With PET-OMat-S (machine-learned potential), we obtain for Cs2PtH2 (I4/mmm) an atomic volume of 28 Å³ per atom.

With SevenNet-0 (machine-learned potential), we obtain for tetragonal Ba2TaO4 (#139) a bulk modulus of 80 GPa.

With HSE06, we obtain for IrRh2Zn (I4/mmm) a theoretical energy gap of 0.0 eV.

With PET-OMat-S (machine-learned potential), we obtain for monoclinic Lu6In3PN2 (#12) a heat of formation of -1.0 eV/atom.